Calculated properties

compound, space group, system, method, remark, result
Ag₂MnGeS₄, I-4, spins 120° spiral, PBEsol, -, mean nearest-neighbour distance 2.321 Å
YOH, F-43m, on the lattice of LaOH, PBEsol, -, mean nearest-neighbour distance 2.432 Å; average Y-site bond length (8 nearest neighbors) 2.432 Å
Nb₄Au, Fmmm, "+2.4% uniaxial strain along [001], other dimensions held", r²SCAN, -, mean nearest-neighbour distance 2.794 Å; min. Au–1NN distance 2.794 Å; distance from Au to its farthest first-shell neighbor 3.440 Å
Hf₂CoPd₃Ge₃, Amm2, on the lattice of Ti2CoPd3Ge3, PBEsol, -, mean nearest-neighbour distance 2.512 Å; average Hf-site bond length (11 nearest neighbors) 2.838 Å
HfZrMo₄O₁₆, Pm, "+1.6% biaxial strain in the (001) plane, other dimensions held", r²SCAN, -, mean nearest-neighbour distance 1.787 Å; min. Mo–1NN distance 1.693 Å; distance from Mo to its farthest first-shell neighbor 1.814 Å
TaWS₂Te₂, P3m1, "-3.6% biaxial strain in the (0001) plane, other dimensions held", r2SCAN+D3(BJ), -, mean nearest-neighbour distance 2.568 Å; min. S–1NN distance 2.402 Å; distance from S to its farthest first-shell neighbor 2.425 Å
TiMnPt₂, P4/mmm, on the lattice of ZrMnPt2, PBEsol, doubtful, mean nearest-neighbour distance 2.794 Å; average Ti-site bond length (12 nearest neighbors) 2.797 Å
BiSeBr (bismuth selenobromide), P2₁/m, on the lattice of BiSeCl, HSE06+D3, -, mean nearest-neighbour distance 2.873 Å; average Br-site bond length (3 nearest neighbors) 3.054 Å
NiAgIr₆, P4/mmm, on the lattice of PtAgIr6, r²SCAN, -, mean nearest-neighbour distance 2.699 Å; average Ni-site bond length (12 nearest neighbors) 2.705 Å
Cd₄MgHgBe₂Te₈, Imm2, +1.2% shear strain between [001] and [010], HSE06, -, mean nearest-neighbour distance 2.636 Å; min. Te–1NN distance 2.480 Å; distance from Te to its farthest first-shell neighbor 2.868 Å
Hf₂CrMn₃, R-3m, "+2.4% biaxial strain in the (10-10) plane, other dimensions held", PBEsol, doubtful, mean nearest-neighbour distance 2.599 Å; min. Cr–1NN distance 2.457 Å; distance from Cr to its farthest first-shell neighbor 2.472 Å
TaNbVWTe₈, Cm, "+4.5% biaxial strain in the (100) plane, other dimensions held", r2SCAN+rVV10, -, mean nearest-neighbour distance 2.785 Å; min. V–1NN distance 2.784 Å; distance from V to its farthest first-shell neighbor 2.791 Å